r2SCAN predicts that Ti2AgAu (P4mm) has a Ti 3d electron count per atom (filled states) of 2.9, a centre of gravity of the occupied Ti 3d states with respect to the Fermi energy of -1.42 eV, an Ag 4d electron count per atom (filled states) of 9.7, a centre of gravity of the occupied Ag 4d states with respect to the Fermi energy of -5.35 eV, an Au 5d electron count per atom (filled states) of 9.6 and a centre of gravity of the occupied Au 5d states with respect to the Fermi energy of -5.22 eV.

r2SCAN gives L12 CoNi3 (Pm-3m) a Co 3d electron count per atom (filled states) of 7.7, a centre of gravity of the occupied Co 3d states with respect to the Fermi energy of -2.77 eV, a Ni 3d electron count per atom (filled states) of 8.8 and a centre of gravity of the occupied Ni 3d states with respect to the Fermi energy of -2.49 eV.